Computed values

* gas-phase oxidative addition Mo(CH2CHCH2)Cp(CO) + CH4 → MoH(CH2CHCH2)(CH3)Cp(CO): transition-state theory with Eckart tunneling on PBE0-D3(BJ)//ωB97X-D3(BJ) (remark: the same calculation in ωB97M-V missed its lab check on rates; may be far slower at low pressure) log10 of the rate constant in cm³ molecule⁻¹ s⁻¹ (100 °C, high-pressure limit) -17.8, log10 of the rate constant in cm³ molecule⁻¹ s⁻¹ (200 °C, high-pressure limit) -16.9, log10 of the rate constant in cm³ molecule⁻¹ s⁻¹ (300 °C, high-pressure limit) -16.2, log10 of the rate constant in cm³ molecule⁻¹ s⁻¹ (400 °C, high-pressure limit) -15.7
* gaseous RhCp(C2Me2), name: (2-butyne)(cyclopentadienyl)rhodium: binary-encounter-Bethe (BEB) theory on G0W0 levels//ωB97X-D3(BJ) (remark: not checked against measurements) electron-impact ionization rate coefficient (Maxwellian electrons, kT = 2 eV) 1.8e-15 m³/s, electron-impact ionization rate coefficient (Maxwellian electrons, kT = 3 eV) 1.1e-14 m³/s, electron-impact ionization rate coefficient (Maxwellian electrons, kT = 5 eV) 5.5e-14 m³/s, electron-impact ionization rate coefficient (Maxwellian electrons, kT = 10 eV) 2.4e-13 m³/s
* rutile TiO2 (P42/mnm), F on O's site next to F on O's site, charge 0, spin 1, about C2 symmetry, nucleus: Ti with 6 O at 1.87 to 2.03 Å, 2.87 Å from the atom with the most spin, mean of 2 alike: r2SCAN on HSE06 geometries (remark: hardly checked against measurements for such a metal; much of the isotropic part may be the PAW potential's error; the orbital term is left out, and may be large; in a test radical the isotropic part was over 25% off the all-electron value) isotropic ⁴⁷Ti hyperfine coupling a 0.66 MHz
* α-quartz silicon(IV) oxide (#154), complex formed by a C dopant on an O site and an O vacancy defect, total spin moment of 0 μB in the +2 charge state and 1 μB in the +1 charge state: HSE (remark: an unsure charge correction; such values missed their lab check) emission width at 0 K (electron capture at charge +2) 0.67 eV